{"compound": "LaS4Sc3", "space_group": "Pm-3m", "system": "-1.5% biaxial strain in the (001) plane", "method": "WC", "V/N [Å³/atom]": 19.0}
{"compound": "Pb2S4SnZn", "space_group": "Pm", "method": "r²SCAN", "lattice parameter along the a axis [Å]": 7.034, "cell parameter along the b axis [Å]": 3.825, "unit-cell edge length c [Å]": 8.803, "D_calc [g/cm^3]": 5.349, "nearest-neighbor distance averaged over all atoms [Å]": 2.502, "conventional-cell β [degrees]": 107.7}